Simulation summary

According to DFT-r2SCAN, Mo4AsP7 (space group No. 1) has an average As nearest-neighbor distance of 2.252 Å.